Computed values

gas-phase dissociative ionization e⁻ + Te(OH)(OiPr) → Te(OH) + OiPr⁺ (rearranged) + 2 e⁻
functional: r²SCAN-D4//ωB97X-D3(BJ)
remark: not checked against measurements
thermochemical onset at 0 K: 7.97 eV